crystal	case	functional	remark	initial-state O 1s core-level binding energy shift relative to the O average in the defect-free film [eV]	initial-state contribution to the O 1s binding energy shift, referenced to the same atom with no defect present [eV]
low-density amorphous structure of InGaZnO$_{4}$ at 5.53 grams per cubic centimetre	O atom (bonded to 1 In, 1 Ga and 1 Zn; 3.92 Å from the defect) at interstitial H (charge -1; as a hydroxyl; nearest metals Ga at 2.4 Å, Zn at 2.5 Å, Ga at 2.7 Å, In at 2.9 Å and Zn at 3.0 Å)	r2SCAN meta-GGA	not checked against measurements; a learned potential made the glass; metals trap two of the electrons, and in HSE06 such forms are almost never as stable as charge +1; includes a lasting rearrangement of the glass; without the cell's charged background, about 0.2 eV higher per unit of positive charge; with the core hole its sign may differ	-0.41	-0.12